Simulation summary

We ran r2SCAN on Au2ZnGa2 in P-3m1 and found that its E_form is -0.2 eV/atom.
Experiment gives AgI (wurtzite, P63mc) a band gap of 2.8 eV (300 K). We ran r2SCAN on 4H-AgI in P63mc and found that its calculated minimum direct band gap is 2.031 eV.
When TaRh2Zn in I4/mmm is calculated with LDA, the density of states N(E) averaged over approximately E_F ± 0.4 eV is 0.342 states/eV per atom.
When the (10-11) facet of FeRh4Si2 in R-3m (3.5 Å slab) is calculated with r2SCAN, the net spin moment is 0.7 Bohr magnetons per atom.
When In_Ta in M'-type yttrium tantalate (substituted fraction x = 1/4) is calculated with r2SCAN+D3(BJ)-ATM, the net μ_spin per cell is 2 Bohr magnetons and the maximum local spin moment is 0.684 Bohr magnetons.
When LiSr4B3N6 in Im-3m is calculated with PBEsol, the effective mass of electrons is 0.37 m_0.
When the (110) surface of RuPt3 in P4/mmm (9.7 Å film) is calculated with PBEsol, the specific surface energy is 2.6 J m⁻².
When Ti2HgCl4 in C2/m is calculated with rVV10, the calculated largest eigenvalue gap in the neighborhood of the Fermi level is 0.214 eV and the calculated HOMO-LUMO energy gap ΔE_HL is 0.214 eV.
We ran r2SCAN on ordered MgZr0.5Ti0.5 in P4mm and found that its density of states N(E) averaged over approximately E_F ± 0.2 eV is 0.564 states/eV per atom and its average band velocity magnitude at E_F is 3.443 10⁵ m/s.
We ran LDA on the (010) facet of ScAgSe2 in P212121 (9.8 Å slab) and found that its VBM depth below vacuum is 5.8 eV.
We ran HSE06 on the (11-20) surface of Zr2PtPdGa2 in P-6m2 (6.7 Å film) and found that its work function Φ is 4.5 eV.
When the (001) facet of Al (aluminum) in P4132 (10.4 Å slab) is calculated with LDA, the density of states N(E) averaged over approximately E_F ± 0.2 eV is 0.423 states/eV per atom.
We ran PET-MAD-S 1.6 (machine-learned potential) on HfMo2Ga2 in P4/mbm and found that its average volume per atom is 16 Å³ per atom.
When a sheet of VMn3Te8 in R-3m (1 layer) is calculated with r2SCAN+rVV10, the E_form is -0.3 eV/atom.
We ran LDA on ordered In0.2Al0.8Sb in Imm2 (remark: doubtful) and found that its effective mass of electrons is 0.30 m_0.
We ran PET-OMat-S (machine-learned potential) on Sc3Rh4Zn in R-3m and found that its Voigt–Reuss–Hill shear modulus is 58.74 GPa, its Hill-averaged Young's modulus is 154.6 GPa, its C11 is 220.6 GPa, its C12 is 102.9 GPa, its C13 is 96.94 GPa and its C33 is 227.6 GPa.